DFT results

Q: What does PBEsol give for tetragonal Nb5Cr4Fe [P4/mmm, #123]?
A: The average DOS within approximately ±0.2 eV of the Fermi level is 0.750 states/eV per atom, the spin polarisation near the Fermi level is 2.41 % and the maximum site-projected spin moment is 0.695 Bohr magnetons.

Task: estimate the HSE06 result for the (110) face of tetragonal MgZrN2 [I4_1/amd, #141] (t_film = 11.0 Å).
Answer: ionization energy 4.40 eV

Task: estimate the r2SCAN result for Sc substituting for In in rock-salt InSe [Fm-3m] (6.25% Sc).
Answer: length of lattice vector a 5.868 Å, avg. dopant–NN distance (6 neighbors) 2.762 Å and relative change in volume per atom 0.271 %

Q: What does HISS give for the (11-20) face of hexagonal NaGeP [P6_3mc, #186] (t_film = 9.0 Å)?
A: The CBM depth below vacuum is 3.16 eV.

Q: What does SG4 give for orthorhombic VRh [Cmmm, #65]?
A: The average DOS within approximately ±0.4 eV of the Fermi level is 0.925 states/eV per atom.

Q: What does HSE12s give for a neutral Cu monovacancy (V(Cu)) (site 3 of 6) in monoclinic Cu11Ga3 [Pm, #6] (28-atom simulation cell)?
A: The average DOS within approximately ±0.4 eV of the Fermi level is 0.242 states/eV per atom.

Task: estimate the WC result for monoclinic CdSn5Te2S4 [C2/m, #12] (remark: doubtful: it includes the strain energy of another functional's geometry).
Answer: E_mix (ref. CdSn5Te6 and CdSn5S6, both C2/m) 36.45 meV atom⁻¹

Q: What does HSE06 give for Ir substituting for Y in AlB2-type YB2 [P6/mmm] (1 in 8)?
A: The average DOS within approximately ±0.4 eV of the Fermi level is 0.151 states/eV per atom.